Simulation summary

DFT-HSE06 gives La3FeO6 in Cmc21 (ferromagnetically ordered) a magnetic moment per atom of 0.50 μB/atom.
DFT-PBEsol gives Ag2HfSO6 in Fm-3m (external pressure of 5 GPa) an electron effective mass of 0.32 m_e.
OFR2 predicts that 5H-BaCrO3 (remark: not the ground state) has an average DOS within approximately ±0.4 eV of the Fermi level of 0.465 states/eV per atom, a spin polarization near EF of 99.25 % and a largest on-site spin moment of 2.153 μB.
DFT-PBEsol predicts that La3FeAl2O9 in Cmmm has an average DOS within approximately ±0.4 eV of the Fermi level of 0.212 states/eV per atom, a spin polarization near EF of -78.06 % and a largest on-site spin moment of 1.054 μB.
DFT-PBEsol gives InB2 in P6/mmm a spectral reflectance at 589 nm of 92.96 %, an extinction coefficient k at 589 nm of 5.239, an index of refraction n for 193 nm light of 2.082 and an extinction coefficient k at 193 nm of 3.020.
DFT-r2SCAN predicts that Ti4BC in Imma (at 16 GPa) has a lattice constant a of 5.940 Å, a unit cell dimension b of 6.012 Å, a length of lattice vector c of 8.491 Å, a density of 4.694 g/cm³, a mean NN distance of 2.085 Å and a shortest Ti–X distance (X in the first shell) of 2.076 Å.
v2-sregTM gives Ti2InN MAX phase an average DOS within approximately ±0.2 eV of the Fermi level of 0.550 states/eV per atom.
PBEsol+DMFT gives MnBAsO in Pmc21 (external pressure of 6 GPa) a largest long-lived d-shell local moment in the paramagnetic state of 3.799 μB and a max. d-shell μ_inst of 3.926 μB.